Simulation summary

With r²SCAN, we obtain for the (110) face of NiCuAl2 (Fm-3m) (film 10.3 angstroms in thickness) an E_vac − E_F of 4.75 eV.

With r2SCAN+rVV10, we obtain for the (110) face of HfTiMnRh (P4mm) (film 4.4 angstroms in thickness) (remark: doubtful) an E_vac − E_F of 4.18 eV.

With PBEsol+SOC, we obtain for a film, in (010) orientation, of Ir2Pt (≈12-Å-thick layer) an E_vac − E_F of 5.68 eV.

Calculations on the (11-20) surface of Co3Ag (P-6m2) (5.2 Å film) with PBEsol yield an E_vac − E_F of 4.47 eV.

Calculations on the (110) surface of Gd2AgZn (P4/mmm) (5.1 Å film) with PBEsol yield an E_vac − E_F of 3.16 eV.

Calculations on the (110) surface of MgYPt2 (P4/mmm) (9.8 Å film) with TM yield an E_vac − E_F of 3.74 eV.

Calculations on the (11-20) face of MnFeCoNi (P3m1) (film 7.3 angstroms in thickness) with BEEF-vdW (remark: doubtful) yield an E_vac − E_F of 4.41 eV.

Calculations on the (110) face of Co2Ni2GeSi3 (Fmm2) (film 4.4 angstroms in thickness) with PBEsol yield an E_vac − E_F of 4.96 eV.

Calculations on a film, in (10-10) orientation, of MgY3N (thickness ≈ 8 Å, indexed as {211} in the underlying cubic cell, Lu substituted for the outermost Y) with r²SCAN yield an E_vac − E_F of 3.05 eV.

Calculations on the (11-20) surface of Ir3Pt (R-3m) (6.8 Å film) with HSE03 yield an E_vac − E_F of 4.97 eV.

Calculations on the (001) surface of K2IrO4 (C2/m) (5.8 Å film) with BEEF-vdW yield an E_vac − E_F of 3.27 eV.

With HSE06, we obtain for the (111) surface of Y2Ni6B (Fm-3m) (8.9 Å film) an E_vac − E_F of 3.59 eV.

Calculations on the (001) face of Hf3Zr2Ti2N7 (C2/m) (film 13.9 angstroms in thickness) with OFR2 yield an E_vac − E_F of 2.49 eV.

With r²SCAN, we obtain for a film, in (001) orientation, of Ba2Sr2Zn (thickness ≈ 13 Å, indices referred to the ordered cell, Ca substituted for the outermost Sr) an E_vac − E_F of 2.86 eV.

Calculations on the (11-20) face of Ag4CuIn (P3m1) (film 8.8 angstroms in thickness) with HSE06 yield an E_vac − E_F of 4.01 eV.

Calculations on the (100) face of Sc4STe5 (C2/m) (film 8.4 angstroms in thickness) with LDA yield an E_vac − E_F of 5.02 eV.